DFT results

We ran r2SCAN meta-GGA on an O atom (bonded to 1 In and 2 Ga; 2.73 Å from the defect) at an O vacancy (charge +2; the missing O was bonded to 2 In and 1 Zn; nearest metals In at 2.2 Å, Zn at 2.5 Å, Ga at 2.9 Å, In at 3.4 Å and Zn at 3.5 Å) in amorphous InGaZnO4 (cooled at 3 K/ps) (remark: such values missed their lab check; a learned potential made the glass) and found that its nuclear quadrupole coupling constant C_Q of ¹⁷O is 5.60 MHz and its asymmetry parameter η of the electric field gradient tensor is 0.27.
We ran r2SCAN meta-GGA on an O atom (bonded to 3 In and 1 Ga; 3.80 Å from the defect) at an O vacancy holding one H (charge +1; as H on metal; the missing O was bonded to 3 In and 1 Zn; nearest metals In at 1.9 Å, In at 2.2 Å, In at 2.3 Å, Ga at 3.5 Å and Zn at 3.5 Å) in amorphous phase of In-Ga-Zn-O with 2:1:1 cation stoichiometry (remark: such values missed their lab check; a learned potential made the glass; includes a lasting rearrangement of the glass) and found that its nuclear quadrupole coupling constant C_Q of ¹⁷O is -1.28 MHz and its asymmetry parameter η of the electric field gradient tensor is 0.80.
We ran LAK on r2SCAN geometries on an O atom (bonded to 1 In, 1 Ga and 1 Zn; 2.56 Å from the defect) at an O vacancy holding one H (charge +1; as H on metal; the missing O was bonded to 1 Ga and 3 Zn; nearest metals Ga at 1.7 Å, Zn at 2.1 Å, Zn at 2.1 Å, Zn at 2.3 Å and Ga at 3.0 Å) in amorphous phase of In-Ga-Zn-O with 1:3:2 cation stoichiometry (remark: such values missed their lab check; a learned potential made the glass) and found that its nuclear quadrupole coupling constant C_Q of ¹⁷O is 1.77 MHz.
We ran HSE06 on r2SCAN geometries on an O atom (bonded to 1 Ga and 3 Zn at 1.85 to 2.01 Å) in amorphous phase of In-Ga-Zn-O with 1:1:4 cation stoichiometry (quenched sample no. 2, free of defects) (remark: such values missed their lab check; a learned potential made the glass) and found that its nuclear quadrupole coupling constant C_Q of ¹⁷O is 2.16 MHz.
We ran HSE06 on r2SCAN geometries on an O atom (bonded to 1 In and 3 Zn; 2.68 Å from the defect) at an O vacancy holding two H (charge 0; as two H on metals; the missing O was bonded to 3 In and 1 Zn; nearest metals Zn at 1.9 Å, In at 2.1 Å, In at 2.2 Å, In at 2.7 Å and Zn at 3.2 Å) in a-In-Zn-O (cation ratio In:Zn = 1:1) (remark: such values missed their lab check; a learned potential made the glass) and found that its nuclear quadrupole coupling constant C_Q of ¹⁷O is -1.67 MHz.
We ran HSE06 on r2SCAN geometries on an O atom (bonded to 1 In and 3 Zn at 1.90 to 2.15 Å) in amorphous In-Ga-Zn oxide (In:Ga:Zn = 1:3:6) (defect-free, quenched sample 4) (remark: such values missed their lab check; a learned potential made the glass) and found that its nuclear quadrupole coupling constant C_Q of ¹⁷O is -3.26 MHz.
When an O atom (bonded to 2 In and 2 Zn; 3.93 Å from the defect) at interstitial H (charge -1; as a hydroxyl; nearest metals Ga at 2.2 Å, Zn at 2.2 Å, Ga at 2.5 Å, Zn at 2.6 Å and In at 3.1 Å) in amorphous phase of In-Ga-Zn-O with 4:2:3 cation stoichiometry is calculated with HSE06 on r2SCAN geometries (remark: such values missed their lab check; a learned potential made the glass; metals trap two of the electrons, and in HSE06 such forms are almost never as stable as charge +1; includes a lasting rearrangement of the glass), the nuclear quadrupole coupling constant C_Q of ¹⁷O is 2.90 MHz.
When an O atom (bonded to 2 In and 1 Ga; 3.63 Å from the defect) at interstitial H (charge -1; as a hydroxyl; nearest metals In at 2.6 Å, In at 2.8 Å, In at 2.8 Å, In at 2.9 Å and Ga at 3.0 Å) in amorphous In-Ga oxide (In:Ga = 3:1) is calculated with LAK on r2SCAN geometries (remark: such values missed their lab check; a learned potential made the glass; the structure isn't a minimum in HSE06; it may ionize in a larger cell; metals trap two of the electrons, and in HSE06 such forms are almost never as stable as charge +1; includes a lasting rearrangement of the glass), the nuclear quadrupole coupling constant C_Q of ¹⁷O is 4.41 MHz.
When an O atom (bonded to 2 In, 1 Ga and 1 Zn; to 1 In, 1 Ga and 1 Zn without the defect; 3.25 Å from the defect) at interstitial H (charge +1; as a hydroxyl; nearest metals Ga at 2.3 Å, Ga at 2.3 Å, Zn at 2.7 Å, In at 2.8 Å and Zn at 3.0 Å) in amorphous In-Ga-Zn oxide (In:Ga:Zn = 2:1:2) is calculated with LAK on r2SCAN geometries (remark: such values missed their lab check; a learned potential made the glass), the nuclear quadrupole coupling constant C_Q of ¹⁷O is 2.65 MHz.
When an O atom (bonded to 2 In and 1 Zn; to 2 In and 2 Zn without the defect; 3.44 Å from the defect) at interstitial H (charge -1; as a hydroxyl; nearest metals Zn at 2.2 Å, Zn at 2.4 Å, Zn at 2.4 Å, In at 2.6 Å and Zn at 2.7 Å) in amorphous In-Zn oxide (In:Zn = 1:3) is calculated with LAK on r2SCAN geometries (remark: such values missed their lab check; a learned potential made the glass; it may ionize in a larger cell; metals trap two of the electrons, and in HSE06 such forms are almost never as stable as charge +1; includes a lasting rearrangement of the glass; the sign means little, as η is near 1), the nuclear quadrupole coupling constant C_Q of ¹⁷O is 1.04 MHz.
When an O atom (bonded to 1 In and 2 Ga; 3.16 Å from the defect) at interstitial H (charge -1; as a hydroxyl; nearest metals In at 2.6 Å, In at 2.7 Å, Ga at 2.8 Å, In at 2.8 Å and In at 3.0 Å) in a-In-Ga-O (cation ratio In:Ga = 1:1) is calculated with LAK on r2SCAN geometries (remark: such values missed their lab check; a learned potential made the glass; the structure isn't a minimum in HSE06; metals trap two of the electrons, and in HSE06 such forms are almost never as stable as charge +1; includes a lasting rearrangement of the glass), the nuclear quadrupole coupling constant C_Q of ¹⁷O is 4.34 MHz.
We ran r2SCAN with semicore states on an O atom (bonded to 1 In and 2 Ga at 1.85 to 2.12 Å) in amorphous phase of In-Ga-Zn-O with 3:2:1 cation stoichiometry (quenched sample no. 2, free of defects) (remark: such values missed their lab check; a learned potential made the glass) and found that its nuclear quadrupole coupling constant C_Q of ¹⁷O is 4.71 MHz.
When an O atom (bonded to 3 Ga; 2.38 Å from the defect) at interstitial H (charge -1; as H on metal; nearest metals Ga at 1.5 Å, Ga at 2.9 Å, Ga at 2.9 Å, Ga at 3.0 Å and Ga at 3.0 Å) in amorphous Ga2O3 is calculated with HSE06 on r2SCAN geometries (remark: such values missed their lab check; a learned potential made the glass; usually not the lowest form at this charge; includes a lasting rearrangement of the glass), the nuclear quadrupole coupling constant C_Q of ¹⁷O is 6.59 MHz.
When an O atom (bonded to 2 In and 1 Zn; 3.12 Å from the defect) at an O vacancy (charge +2; the missing O was bonded to 3 In; nearest metals In at 2.2 Å, In at 2.2 Å, In at 2.8 Å, In at 3.3 Å and In at 3.6 Å) in a-In-Zn-O (cation ratio In:Zn = 2:1) is calculated with HSE06 on r2SCAN geometries (remark: such values missed their lab check; a learned potential made the glass; includes a lasting rearrangement of the glass), the nuclear quadrupole coupling constant C_Q of ¹⁷O is 5.27 MHz.
We ran r2SCAN with semicore states on an O atom (bonded to 1 In, 1 Ga and 2 Zn at 1.90 to 2.61 Å) in amorphous phase of In-Ga-Zn-O with 2:1:3 cation stoichiometry (quenched sample no. 1, free of defects) (remark: such values missed their lab check; a learned potential made the glass) and found that its nuclear quadrupole coupling constant C_Q of ¹⁷O is -1.77 MHz.
We ran LAK on r2SCAN geometries on an O atom (bonded to 3 In at 2.05 to 2.12 Å) in amorphous In2O3 (quenched sample no. 2, free of defects) (remark: such values missed their lab check; a learned potential made the glass) and found that its nuclear quadrupole coupling constant C_Q of ¹⁷O is 4.76 MHz.